DFT results

* W2Mo2STe7 [Cm, #8]: rev-vdW-DF2 formation energy -0.24 eV/atom